Formula	Space group	System	Theory	Remark	Formation enthalpy [eV]
In2Ga3As3Sb2	Cm	neutral As vacancy (next to 3 Ga and 1 In), 30-atom cell, from the pure elements	HSE06	doubtful: it includes the strain energy of another functional's geometry	3.36
Nb2Ni2GeSi	P4mm	Si_{Ge}×, 24-atom supercell, referenced to the pure elements	PBEsol	-	-0.68
MgCu3Zn9	P-1	Mg_{Cu}× (next to 2 Cu and 8 Zn), 26-atom supercell, referenced to the pure elements	HSE06	doubtful: it includes the strain energy of another functional's geometry	1.14
NbWMo2C2	P21	V_{Mo}× (site 1 of 2), 24-atom supercell, referenced to the pure elements	HSE06	doubtful: it includes the strain energy of another functional's geometry	3.42
BaHfS3	R-3c	V_{Ba}×, 30-atom supercell, referenced to the pure elements	r2SCAN+rVV10	-	8.27
MgPtSn	F-43m	Mg_{i}×, 24-atom supercell, referenced to the pure elements	PET-OMat-S (machine-learned potential)	-	-0.20
Sc8Si3Te4Se	R-3m	V_{Sc}× (next to 1 Se, 2 Si and 3 Te), 32-atom supercell, referenced to the pure elements	PET-OMAD-S (machine-learned potential)	-	3.33
CdZn2S3	Cm	neutral S vacancy (site 6 of 6), 36-atom cell, from the pure elements	PET-OMat-S+D3(BJ) (machine-learned potential)	-	2.16
Ga4B3As7	Cm	V_{Ga}× (site 1 of 4), 42-atom supercell, referenced to the pure elements	r2SCAN	doubtful	2.10
Ta2TiC3	P-3m1	neutral Ti-on-Ta antisite (site 1 of 2), 48-atom cell, from the pure elements	r2SCAN+SOC	-	-1.11
Ca2AgZn5	P21/m	V_{Zn}× (8-fold site), 32-atom supercell, referenced to the pure elements	HSE06	doubtful: it includes the strain energy of another functional's geometry	0.95
La2Zn4InGa3	P-4m2	neutral Zn interstitial, 30-atom cell, from the pure elements	BEEF-vdW	doubtful: it includes the strain energy of another functional's geometry	2.28
Te2As2Se	-	V_{As}× in a sheet, 60-atom supercell, referenced to the pure elements	PBEsol	-	1.96
Zr3TiTe8	C2/m	V_{Te}× (site 3 of 4), 24-atom supercell, referenced to the pure elements	optB88-vdW	doubtful: it includes the strain energy of another functional's geometry	3.09
AuTeSe	P2/c	Au_{Se}×, 24-atom supercell, referenced to the pure elements	PET-OMat-S (machine-learned potential)	-	0.58
Y4O	Pm-3m	V_{O}×, 35-atom cell, Y-rich growth conditions	TM	doubtful: it includes the strain energy of another functional's geometry	-0.10
double perovskite Ba2MgUO6	-	H_{i}×, 40-atom supercell, referenced to the pure elements	PET-OMat-S+D3(BJ) (machine-learned potential)	-	0.31
Pd3Zn2O8	C2/m	Pd_{i}×, 26-atom supercell, referenced to the pure elements	r2SCAN+rVV10	-	2.26
Ba3Co4Ge4	I-43m	Co_{i}×, 33-atom supercell, referenced to the pure elements	SOGGA	doubtful: it includes the strain energy of another functional's geometry	2.08
NaLi2Sb	Fm-3m	neutral Na-on-Li antisite, 32-atom cell, from the pure elements	optB86b-vdW	doubtful: it includes the strain energy of another functional's geometry	0.57
SrPtWO6	P312	F_{i}×, 27-atom supercell, referenced to the pure elements	r2SCAN	-	-0.85
CaCl2-type PtO2	-	V_{O}×, 24-atom cell, O-rich growth conditions	r2SCAN	-	2.82
Nb6PdGa	Pm-3	Nb_{Ga}×, 32-atom supercell, referenced to the pure elements	r2SCAN+rVV10	-	0.56
Nb7Mo	P4/mmm	V_{Nb}× (site 3 of 4), 32-atom cell, Nb-rich growth conditions	PET-OMAD-S (machine-learned potential)	-	2.60
YPd8Cu4	C2/m	V_{Pd}× (14-fold site), 26-atom supercell, referenced to the pure elements	r2SCAN-L	doubtful: it includes the strain energy of another functional's geometry	1.27
TaFe4Zn	F-43m	V_{Zn}×, 24-atom supercell, referenced to the pure elements	PBEsol	-	2.70
KCr5Se8	C2/m	neutral Se interstitial, 28-atom cell, from the pure elements	PBEsol	-	1.84
V3Ag2SbS6	P-62m	neutral V vacancy, 36-atom cell, from the pure elements	HSE06	doubtful: it includes the strain energy of another functional's geometry	5.25
CsAcS2	R3m	neutral S vacancy (site 2 of 2), 28-atom cell, from the pure elements	r2SCAN	-	5.22
In3AlAs2Sb2	Fmm2	V_{In}× (site 2 of 2), 32-atom supercell, referenced to the pure elements	rev-vdW-DF2	doubtful: it includes the strain energy of another functional's geometry	2.15
Ga3Al2As3Sb2	Imm2	neutral Al vacancy (next to 2 As and 2 Sb), 30-atom cell, from the pure elements	PBEsol	-	2.53
LaMn4Al8	I4/mmm	Mn_{i}×, 26-atom supercell, referenced to the pure elements	r2SCAN	not the ground state; doubtful	2.06